Relaxed structures from a DFT study of Ni(CH2CHCH2) adsorbed on Si-terminated NiSi2(111) precovered with 7.8 Si per nm²

They can include metastable forms and reference structures, such as a clean host or a free molecule. Learned potentials proposed many of the starting structures, and made any amorphous part.

A slab (C3H5Ni37Si81), relaxed in rev-vdW-DF2 with the first 54 atoms held:
126
Lattice="11.5344 0 0 -5.7672 9.9891 0 0 0 30" pbc="T T F"
Si 0 2.22 6
Si 3.845 2.22 6
Si 7.69 2.22 6
Si -1.922 5.55 6
Si 1.922 5.55 6
Si 5.767 5.55 6
Si -3.845 8.879 6
Si 0 8.879 6
Si 3.845 8.879 6
Ni 1.922 1.11 6.785
Ni 5.767 1.11 6.785
Ni 9.612 1.11 6.785
Ni 0 4.44 6.785
Ni 3.845 4.44 6.785
Ni 7.69 4.44 6.785
Ni -1.922 7.769 6.785
Ni 1.922 7.769 6.785
Ni 5.767 7.769 6.785
Si 0 0 7.57
Si 3.845 0 7.57
Si 7.69 0 7.57
Si -1.922 3.33 7.57
Si 1.922 3.33 7.57
Si 5.767 3.33 7.57
Si -3.845 6.659 7.57
Si 0 6.659 7.57
Si 3.845 6.659 7.57
Si 1.922 1.11 9.139
Si 5.767 1.11 9.139
Si 9.612 1.11 9.139
Si 0 4.44 9.139
Si 3.845 4.44 9.139
Si 7.69 4.44 9.139
Si -1.922 7.769 9.139
Si 1.922 7.769 9.139
Si 5.767 7.769 9.139
Ni 0 0 9.924
Ni 3.845 0 9.924
Ni 7.69 0 9.924
Ni -1.922 3.33 9.924
Ni 1.922 3.33 9.924
Ni 5.767 3.33 9.924
Ni -3.845 6.659 9.924
Ni 0 6.659 9.924
Ni 3.845 6.659 9.924
Si 0 2.22 10.709
Si 3.845 2.22 10.709
Si 7.69 2.22 10.709
Si -1.922 5.55 10.709
Si 1.922 5.55 10.709
Si 5.767 5.55 10.709
Si -3.845 8.879 10.709
Si 0 8.879 10.709
Si 3.845 8.879 10.709
Si -1.877 3.306 12.281
Si 1.964 3.324 12.264
Si 5.795 3.3 12.282
Si -3.817 6.647 12.295
Si 0.044 6.635 12.284
Si 3.866 6.65 12.272
Si -5.735 9.982 12.27
Si -1.874 9.978 12.274
Si 1.96 9.967 12.273
Ni 5.773 5.519 13.031
Ni -3.805 8.897 13.035
Ni 0.064 2.205 13.052
Ni 3.865 2.205 13.075
Ni 7.743 2.193 13.05
Ni -1.886 5.522 13.066
Ni 1.969 5.528 13.082
Ni 0.054 8.849 13.058
Ni 3.875 8.875 13.066
Si 5.809 1.085 13.826
Si 7.702 4.417 13.818
Si -1.89 7.764 13.803
Si 5.809 7.755 13.766
Si 1.973 1.096 13.942
Si 9.665 1.096 13.877
Si 0.045 4.431 13.885
Si 3.876 4.417 13.915
Si 1.977 7.748 13.896
Si 0.066 2.205 15.355
Si 3.877 2.22 15.443
Si 7.768 2.152 15.428
Si -1.893 5.498 15.443
Si 5.748 5.535 15.396
Si 0.107 8.811 15.438
Si 3.94 8.849 15.449
Si -3.799 8.936 15.417
Si 1.976 5.523 15.473
Ni 5.877 7.746 16.014
Ni 5.79 1.066 16.107
Ni 7.626 4.396 16.101
Ni -1.908 7.753 16.078
Ni 9.688 1.086 16.189
Ni 0.01 4.441 16.198
Ni 2.013 7.734 16.227
Ni 3.912 4.429 16.296
Ni 2.01 1.102 16.373
Si -3.817 6.63 16.862
Si 5.805 3.232 17.037
Si 1.963 3.379 17.023
Si 0.053 6.652 17.045
Si -1.814 9.905 16.989
Si 2.064 9.935 16.988
Si 9.572 3.35 17.06
Si 3.975 6.691 17.085
Si 5.802 9.882 17.129
Ni -0.002 2.254 17.656
Si 5.74 7.79 18.445
Si 6.346 0.969 18.453
Si 7.911 4.397 18.474
Si -1.619 7.675 18.459
Si 2.888 1.502 18.693
Si 3.865 3.821 18.729
Si -3.658 6.672 19.351
Si -1.235 9.839 19.465
C -0.067 3.062 19.617
Si 6.194 3.108 19.55
C 0.154 1.697 19.709
H 0.759 3.768 19.732
H -1.067 3.474 19.761
H 10.826 1.043 19.882
H 1.456 0.013 20.009
C 1.51 1.114 19.972
H 1.905 1.439 20.953

A slab (C3H5Ni37Si81), relaxed in rev-vdW-DF2 with the first 54 atoms held:
126
Lattice="11.5344 0 0 -5.7672 9.9891 0 0 0 30" pbc="T T F"
Si 0 2.22 6
Si 3.845 2.22 6
Si 7.69 2.22 6
Si -1.922 5.55 6
Si 1.922 5.55 6
Si 5.767 5.55 6
Si -3.845 8.879 6
Si 0 8.879 6
Si 3.845 8.879 6
Ni 1.922 1.11 6.785
Ni 5.767 1.11 6.785
Ni 9.612 1.11 6.785
Ni 0 4.44 6.785
Ni 3.845 4.44 6.785
Ni 7.69 4.44 6.785
Ni -1.922 7.769 6.785
Ni 1.922 7.769 6.785
Ni 5.767 7.769 6.785
Si 0 0 7.57
Si 3.845 0 7.57
Si 7.69 0 7.57
Si -1.922 3.33 7.57
Si 1.922 3.33 7.57
Si 5.767 3.33 7.57
Si -3.845 6.659 7.57
Si 0 6.659 7.57
Si 3.845 6.659 7.57
Si 1.922 1.11 9.139
Si 5.767 1.11 9.139
Si 9.612 1.11 9.139
Si 0 4.44 9.139
Si 3.845 4.44 9.139
Si 7.69 4.44 9.139
Si -1.922 7.769 9.139
Si 1.922 7.769 9.139
Si 5.767 7.769 9.139
Ni 0 0 9.924
Ni 3.845 0 9.924
Ni 7.69 0 9.924
Ni -1.922 3.33 9.924
Ni 1.922 3.33 9.924
Ni 5.767 3.33 9.924
Ni -3.845 6.659 9.924
Ni 0 6.659 9.924
Ni 3.845 6.659 9.924
Si 0 2.22 10.709
Si 3.845 2.22 10.709
Si 7.69 2.22 10.709
Si -1.922 5.55 10.709
Si 1.922 5.55 10.709
Si 5.767 5.55 10.709
Si -3.845 8.879 10.709
Si 0 8.879 10.709
Si 3.845 8.879 10.709
Si -1.878 3.304 12.28
Si 1.939 3.318 12.275
Si 5.811 3.302 12.285
Si -3.799 6.635 12.285
Si 0.039 6.636 12.278
Si 3.863 6.649 12.277
Si -5.749 9.98 12.275
Si -1.885 9.967 12.276
Si 1.962 9.967 12.278
Ni 3.867 2.197 13.018
Ni 5.794 5.534 13.014
Ni -3.814 8.871 13.018
Ni 0.028 2.204 13.074
Ni 7.748 2.182 13.082
Ni -1.861 5.518 13.082
Ni 1.944 5.537 13.073
Ni 0.045 8.853 13.066
Ni 3.866 8.867 13.073
Si 5.793 1.095 13.814
Si 3.869 4.415 13.8
Si 7.729 4.417 13.805
Si -1.896 7.754 13.814
Si 5.8 7.76 13.8
Si 1.946 1.096 13.855
Si 1.96 7.747 13.921
Si 9.671 1.084 13.961
Si 0.052 4.402 13.961
Si 3.843 2.212 15.372
Si 5.804 5.528 15.351
Si 0.058 8.845 15.443
Si -3.84 8.884 15.372
Si 0.043 2.195 15.496
Si 7.786 2.154 15.476
Si -1.817 5.499 15.476
Si 1.958 5.521 15.469
Si 3.887 8.863 15.469
Ni 5.757 1.11 16.092
Ni 3.913 4.41 16.087
Ni 7.717 4.424 16.085
Ni 5.827 7.725 16.087
Ni -1.928 7.778 16.092
Ni 1.977 1.078 16.162
Ni 9.664 1.06 16.33
Ni 0.069 4.42 16.33
Ni 1.93 7.765 16.256
Si 5.812 3.319 16.88
Si -3.814 6.625 16.88
Si -1.898 9.975 16.934
Si 3.887 6.635 16.951
Si -1.88 3.305 17.12
Si 0.013 6.66 17.084
Si 1.929 9.977 17.084
Si 2 3.311 17.297
Si -5.712 9.931 17.297
Si 5.944 0.968 18.456
Si 1.915 1.114 18.545
Si 7.879 4.33 18.454
Si 3.944 4.4 18.458
Si -1.712 7.687 18.456
Si 5.851 7.703 18.458
Ni 3.996 6.572 19.185
Si 5.93 3.207 19.383
Si -3.658 6.58 19.383
Si -1.764 9.898 19.437
H 1.749 7.867 19.761
H 1.641 5.435 20.271
C 2.559 7.401 20.334
H 3.799 9.182 20.264
C 3.75 8.13 20.547
C 2.527 6.006 20.551
H 3.157 5.556 21.326
H 4.457 7.813 21.322

A slab (C3H5Ni37Si81), relaxed in rev-vdW-DF2 with the first 54 atoms held:
126
Lattice="11.5344 0 0 -5.7672 9.9891 0 0 0 30" pbc="T T F"
Si 0 2.22 6
Si 3.845 2.22 6
Si 7.69 2.22 6
Si -1.922 5.55 6
Si 1.922 5.55 6
Si 5.767 5.55 6
Si -3.845 8.879 6
Si 0 8.879 6
Si 3.845 8.879 6
Ni 1.922 1.11 6.785
Ni 5.767 1.11 6.785
Ni 9.612 1.11 6.785
Ni 0 4.44 6.785
Ni 3.845 4.44 6.785
Ni 7.69 4.44 6.785
Ni -1.922 7.769 6.785
Ni 1.922 7.769 6.785
Ni 5.767 7.769 6.785
Si 0 0 7.57
Si 3.845 0 7.57
Si 7.69 0 7.57
Si -1.922 3.33 7.57
Si 1.922 3.33 7.57
Si 5.767 3.33 7.57
Si -3.845 6.659 7.57
Si 0 6.659 7.57
Si 3.845 6.659 7.57
Si 1.922 1.11 9.139
Si 5.767 1.11 9.139
Si 9.612 1.11 9.139
Si 0 4.44 9.139
Si 3.845 4.44 9.139
Si 7.69 4.44 9.139
Si -1.922 7.769 9.139
Si 1.922 7.769 9.139
Si 5.767 7.769 9.139
Ni 0 0 9.924
Ni 3.845 0 9.924
Ni 7.69 0 9.924
Ni -1.922 3.33 9.924
Ni 1.922 3.33 9.924
Ni 5.767 3.33 9.924
Ni -3.845 6.659 9.924
Ni 0 6.659 9.924
Ni 3.845 6.659 9.924
Si 0 2.22 10.709
Si 3.845 2.22 10.709
Si 7.69 2.22 10.709
Si -1.922 5.55 10.709
Si 1.922 5.55 10.709
Si 5.767 5.55 10.709
Si -3.845 8.879 10.709
Si 0 8.879 10.709
Si 3.845 8.879 10.709
Si -1.876 3.306 12.282
Si 1.939 3.317 12.277
Si 5.809 3.301 12.275
Si -3.801 6.632 12.279
Si 0.041 6.634 12.28
Si 3.86 6.647 12.275
Si -5.754 9.982 12.279
Si -1.884 9.965 12.279
Si 1.958 9.973 12.283
Ni 3.872 2.205 13.017
Ni 5.792 5.519 13.01
Ni -3.822 8.868 13.013
Ni 0.029 2.204 13.084
Ni 7.745 2.197 13.084
Ni -1.866 5.514 13.081
Ni 1.948 5.53 13.073
Ni 0.052 8.852 13.075
Ni 3.856 8.871 13.067
Si 1.954 1.097 13.83
Si 5.794 1.098 13.811
Si 3.867 4.417 13.836
Si 7.719 4.426 13.837
Si 5.784 7.747 13.779
Si -1.893 7.753 13.807
Si 9.661 1.087 13.938
Si 1.964 7.738 13.939
Si 0.054 4.406 13.961
Si 5.76 5.516 15.344
Si 3.846 2.213 15.371
Si -3.84 8.881 15.354
Si 0.047 2.188 15.505
Si 7.768 2.189 15.472
Si -1.815 5.482 15.47
Si 1.955 5.519 15.48
Si 0.08 8.838 15.462
Si 3.87 8.866 15.473
Ni 1.98 1.065 16.13
Ni 5.766 1.122 16.085
Ni 3.891 4.397 16.137
Ni 7.691 4.452 16.14
Ni 5.794 7.726 16.051
Ni -1.919 7.761 16.09
Ni 9.645 1.099 16.281
Ni 0.056 4.394 16.324
Ni 1.958 7.75 16.291
Si -3.838 6.675 16.741
Si 5.792 3.318 16.939
Si -1.881 9.963 16.902
Si -1.901 3.315 17.122
Si 0.023 6.642 17.106
Si -5.726 9.935 17.131
Si 1.958 9.98 17.08
Si 3.857 6.603 17.187
Si 1.978 3.267 17.261
Si 6.032 1.029 18.439
Si 5.768 7.589 18.382
Si -1.722 7.692 18.448
Si 2.056 1.076 18.527
Si 7.9 4.325 18.514
Si 3.84 4.427 18.526
Si -3.729 6.617 19.279
Ni -5.198 9.549 19.3
Si 5.945 3.23 19.434
Si -1.658 9.947 19.386
C -4.014 7.275 21.096
C 6.483 8.365 21.141
H 5.455 8.029 21.305
C -4.774 9.721 21.296
H 2.02 0.074 21.449
H -3.039 7.64 21.457
H 0.202 0.408 21.638
H 7.213 6.419 21.719

A slab (C3H5Ni37Si81), relaxed in rev-vdW-DF2 with the first 54 atoms held:
126
Lattice="11.5344 0 0 -5.7672 9.9891 0 0 0 30" pbc="T T F"
Si 0 2.22 6
Si 3.845 2.22 6
Si 7.69 2.22 6
Si -1.922 5.55 6
Si 1.922 5.55 6
Si 5.767 5.55 6
Si -3.845 8.879 6
Si 0 8.879 6
Si 3.845 8.879 6
Ni 1.922 1.11 6.785
Ni 5.767 1.11 6.785
Ni 9.612 1.11 6.785
Ni 0 4.44 6.785
Ni 3.845 4.44 6.785
Ni 7.69 4.44 6.785
Ni -1.922 7.769 6.785
Ni 1.922 7.769 6.785
Ni 5.767 7.769 6.785
Si 0 0 7.57
Si 3.845 0 7.57
Si 7.69 0 7.57
Si -1.922 3.33 7.57
Si 1.922 3.33 7.57
Si 5.767 3.33 7.57
Si -3.845 6.659 7.57
Si 0 6.659 7.57
Si 3.845 6.659 7.57
Si 1.922 1.11 9.139
Si 5.767 1.11 9.139
Si 9.612 1.11 9.139
Si 0 4.44 9.139
Si 3.845 4.44 9.139
Si 7.69 4.44 9.139
Si -1.922 7.769 9.139
Si 1.922 7.769 9.139
Si 5.767 7.769 9.139
Ni 0 0 9.924
Ni 3.845 0 9.924
Ni 7.69 0 9.924
Ni -1.922 3.33 9.924
Ni 1.922 3.33 9.924
Ni 5.767 3.33 9.924
Ni -3.845 6.659 9.924
Ni 0 6.659 9.924
Ni 3.845 6.659 9.924
Si 0 2.22 10.709
Si 3.845 2.22 10.709
Si 7.69 2.22 10.709
Si -1.922 5.55 10.709
Si 1.922 5.55 10.709
Si 5.767 5.55 10.709
Si -3.845 8.879 10.709
Si 0 8.879 10.709
Si 3.845 8.879 10.709
Si -1.877 3.301 12.281
Si 1.937 3.322 12.277
Si 5.795 3.289 12.284
Si -3.797 6.642 12.282
Si 0.046 6.636 12.279
Si 3.87 6.648 12.272
Si -5.745 9.988 12.275
Si -1.882 9.97 12.278
Si 1.962 9.963 12.275
Ni 5.804 5.518 12.992
Ni -3.815 8.881 13.03
Ni 0.033 2.208 13.093
Ni 3.845 2.197 13.057
Ni 7.741 2.188 13.061
Ni -1.867 5.515 13.067
Ni 1.957 5.543 13.071
Ni 0.051 8.848 13.074
Ni 3.87 8.869 13.067
Si 5.798 1.092 13.804
Si 3.878 4.428 13.818
Si 7.721 4.417 13.804
Si -1.891 7.749 13.801
Si 5.796 7.737 13.773
Si 1.934 1.088 13.9
Si 9.657 1.085 13.929
Si 0.056 4.424 13.931
Si 1.973 7.747 13.934
Si 5.788 5.509 15.333
Si 3.823 2.19 15.42
Si 7.764 2.151 15.443
Si -1.853 5.491 15.449
Si -3.836 8.873 15.38
Si 0.034 2.212 15.497
Si 1.978 5.545 15.471
Si 0.092 8.813 15.46
Si 3.903 8.849 15.459
Ni 5.83 7.683 16.037
Ni 5.762 1.093 16.075
Ni 3.912 4.402 16.115
Ni 7.688 4.402 16.087
Ni -1.927 7.735 16.076
Ni 1.926 1.054 16.292
Ni 9.652 1.087 16.279
Ni 0.036 4.443 16.273
Ni 1.989 7.755 16.293
Si 5.801 3.291 16.911
Si 7.708 6.617 16.89
Si -1.872 9.924 16.87
Si -1.892 3.324 17.074
Si 1.982 3.347 17.061
Si 0.04 6.66 17.093
Si 5.778 9.857 17.064
Si 1.956 9.98 17.084
Si 3.928 6.648 17.187
Si 6.055 1.087 18.443
Si -1.702 7.681 18.445
Si 5.773 7.788 18.445
Si 7.96 4.404 18.451
Si 4.018 4.468 18.504
Si 2.194 1.203 18.617
Ni 2.218 3.434 19.26
Si -1.623 9.94 19.335
Si 6.05 3.308 19.436
Si -3.665 6.644 19.399
H -0.182 1.332 19.531
C 0.806 1.163 19.988
H -0.195 3.805 20.126
H 0.795 0.22 20.554
C 0.718 3.619 20.702
C 1.263 2.35 20.785
H 1.027 4.4 21.4
H 2.049 2.162 21.527

A slab (C3H5Ni37Si81), relaxed in rev-vdW-DF2 with the first 54 atoms held:
126
Lattice="11.5344 0 0 -5.7672 9.9891 0 0 0 30" pbc="T T F"
Si 0 2.22 6
Si 3.845 2.22 6
Si 7.69 2.22 6
Si -1.922 5.55 6
Si 1.922 5.55 6
Si 5.767 5.55 6
Si -3.845 8.879 6
Si 0 8.879 6
Si 3.845 8.879 6
Ni 1.922 1.11 6.785
Ni 5.767 1.11 6.785
Ni 9.612 1.11 6.785
Ni 0 4.44 6.785
Ni 3.845 4.44 6.785
Ni 7.69 4.44 6.785
Ni -1.922 7.769 6.785
Ni 1.922 7.769 6.785
Ni 5.767 7.769 6.785
Si 0 0 7.57
Si 3.845 0 7.57
Si 7.69 0 7.57
Si -1.922 3.33 7.57
Si 1.922 3.33 7.57
Si 5.767 3.33 7.57
Si -3.845 6.659 7.57
Si 0 6.659 7.57
Si 3.845 6.659 7.57
Si 1.922 1.11 9.139
Si 5.767 1.11 9.139
Si 9.612 1.11 9.139
Si 0 4.44 9.139
Si 3.845 4.44 9.139
Si 7.69 4.44 9.139
Si -1.922 7.769 9.139
Si 1.922 7.769 9.139
Si 5.767 7.769 9.139
Ni 0 0 9.924
Ni 3.845 0 9.924
Ni 7.69 0 9.924
Ni -1.922 3.33 9.924
Ni 1.922 3.33 9.924
Ni 5.767 3.33 9.924
Ni -3.845 6.659 9.924
Ni 0 6.659 9.924
Ni 3.845 6.659 9.924
Si 0 2.22 10.709
Si 3.845 2.22 10.709
Si 7.69 2.22 10.709
Si -1.922 5.55 10.709
Si 1.922 5.55 10.709
Si 5.767 5.55 10.709
Si -3.845 8.879 10.709
Si 0 8.879 10.709
Si 3.845 8.879 10.709
Si -1.883 3.306 12.278
Si 1.94 3.32 12.278
Si 5.814 3.307 12.285
Si -3.804 6.637 12.276
Si 0.04 6.637 12.278
Si 3.863 6.652 12.275
Si -5.751 9.978 12.275
Si -1.879 9.961 12.285
Si 1.966 9.965 12.281
Ni 3.873 2.204 13.012
Ni 5.8 5.543 13.017
Ni -3.822 8.856 13.017
Ni 0.022 2.209 13.073
Ni 7.751 2.19 13.082
Ni -1.873 5.522 13.069
Ni 1.943 5.537 13.072
Ni 0.057 8.842 13.082
Ni 3.872 8.864 13.073
Si 1.947 1.086 13.796
Si 5.807 1.087 13.802
Si 3.879 4.431 13.795
Si 7.717 4.426 13.813
Si -1.896 7.754 13.813
Si 0.041 4.417 13.928
Si 5.789 7.757 13.855
Si 9.663 1.074 13.961
Si 1.98 7.744 13.961
Si 3.88 2.2 15.349
Si -1.859 5.514 15.446
Si 5.774 5.558 15.37
Si -3.848 8.871 15.371
Si 0.036 2.192 15.472
Si 7.793 2.173 15.475
Si 1.965 5.534 15.472
Si 0.093 8.815 15.475
Si 3.884 8.858 15.495
Ni 1.989 1.08 16.08
Ni 5.792 1.097 16.082
Ni 3.906 4.399 16.079
Ni 7.687 4.453 16.09
Ni -1.935 7.767 16.091
Ni 5.818 7.741 16.162
Ni 9.676 1.095 16.331
Ni 0.013 4.433 16.267
Ni 1.969 7.723 16.331
Si 5.8 3.3 16.87
Si -3.824 6.649 16.935
Si -1.88 9.978 16.871
Si 1.973 3.303 16.972
Si -1.913 3.334 17.086
Si 0.002 6.651 17.085
Si 1.96 9.968 17.122
Si 3.895 6.611 17.297
Si -5.699 9.974 17.298
Si 2.01 1.065 18.445
Si 3.933 4.389 18.442
Si 5.947 1.007 18.453
Si 7.894 4.364 18.455
Si -1.754 7.632 18.455
Si 5.757 7.777 18.544
Ni 2.127 3.217 19.212
Si 5.941 3.259 19.374
Si -3.693 6.573 19.44
Si -1.774 9.877 19.374
H -0.283 3.097 19.874
H 1.031 5.372 19.856
C 0.546 2.722 20.484
C 1.774 4.849 20.468
H 0.401 1.731 20.915
H 2.562 5.475 20.889
C 1.461 3.616 21.08
H 2.115 3.245 21.876

A slab (Ni36Si81), relaxed in rev-vdW-DF2 with the first 54 atoms held:
117
Lattice="11.5344 0 0 -5.7672 9.9891 0 0 0 30" pbc="T T F"
Si 0 2.22 6
Si 3.845 2.22 6
Si 7.69 2.22 6
Si -1.922 5.55 6
Si 1.922 5.55 6
Si 5.767 5.55 6
Si -3.845 8.879 6
Si 0 8.879 6
Si 3.845 8.879 6
Ni 1.922 1.11 6.785
Ni 5.767 1.11 6.785
Ni 9.612 1.11 6.785
Ni 0 4.44 6.785
Ni 3.845 4.44 6.785
Ni 7.69 4.44 6.785
Ni -1.922 7.769 6.785
Ni 1.922 7.769 6.785
Ni 5.767 7.769 6.785
Si 0 0 7.57
Si 3.845 0 7.57
Si 7.69 0 7.57
Si -1.922 3.33 7.57
Si 1.922 3.33 7.57
Si 5.767 3.33 7.57
Si -3.845 6.659 7.57
Si 0 6.659 7.57
Si 3.845 6.659 7.57
Si 1.922 1.11 9.139
Si 5.767 1.11 9.139
Si 9.612 1.11 9.139
Si 0 4.44 9.139
Si 3.845 4.44 9.139
Si 7.69 4.44 9.139
Si -1.922 7.769 9.139
Si 1.922 7.769 9.139
Si 5.767 7.769 9.139
Ni 0 0 9.924
Ni 3.845 0 9.924
Ni 7.69 0 9.924
Ni -1.922 3.33 9.924
Ni 1.922 3.33 9.924
Ni 5.767 3.33 9.924
Ni -3.845 6.659 9.924
Ni 0 6.659 9.924
Ni 3.845 6.659 9.924
Si 0 2.22 10.709
Si 3.845 2.22 10.709
Si 7.69 2.22 10.709
Si -1.922 5.55 10.709
Si 1.922 5.55 10.709
Si 5.767 5.55 10.709
Si -3.845 8.879 10.709
Si 0 8.879 10.709
Si 3.845 8.879 10.709
Si -1.88 3.305 12.281
Si 1.939 3.32 12.279
Si 5.813 3.303 12.283
Si -3.799 6.632 12.283
Si 0.042 6.635 12.281
Si 3.861 6.65 12.279
Si -5.751 9.979 12.279
Si -1.877 9.962 12.283
Si 1.964 9.965 12.281
Ni 3.874 2.202 13.008
Ni 5.796 5.532 13.008
Ni -3.816 8.861 13.008
Ni 0.023 2.207 13.069
Ni 7.747 2.186 13.079
Ni -1.866 5.516 13.079
Ni 1.945 5.536 13.069
Ni 0.057 8.846 13.079
Ni 3.866 8.866 13.069
Si 1.948 1.095 13.809
Si 5.795 1.093 13.81
Si 3.87 4.424 13.809
Si 7.717 4.423 13.81
Si -1.894 7.753 13.81
Si 5.792 7.754 13.808
Si 9.664 1.08 13.955
Si 0.052 4.409 13.955
Si 1.974 7.739 13.955
Si 3.853 2.215 15.358
Si 5.776 5.544 15.359
Si -3.837 8.874 15.359
Si 0.038 2.198 15.484
Si 7.773 2.17 15.474
Si -1.839 5.5 15.475
Si 1.96 5.528 15.484
Si 0.084 8.831 15.474
Si 3.882 8.858 15.484
Ni 1.979 1.077 16.09
Ni 5.763 1.112 16.087
Ni 3.901 4.407 16.09
Ni 7.686 4.44 16.086
Ni 5.822 7.737 16.089
Ni -1.926 7.771 16.086
Ni 9.652 1.087 16.308
Ni 0.04 4.416 16.308
Ni 1.962 7.746 16.309
Si 5.787 3.318 16.892
Si -3.825 6.647 16.889
Si -1.903 9.977 16.892
Si -1.905 3.32 17.104
Si 0.017 6.649 17.104
Si 1.939 9.979 17.104
Si 1.98 3.296 17.224
Si 3.901 6.626 17.225
Si -5.711 9.957 17.225
Si 5.95 1.004 18.451
Si 1.921 1.111 18.479
Si 7.872 4.332 18.451
Si 3.844 4.44 18.479
Si -1.737 7.666 18.451
Si 5.764 7.771 18.479
Si 5.908 3.248 19.374
Si -3.703 6.579 19.367
Si -1.782 9.909 19.375
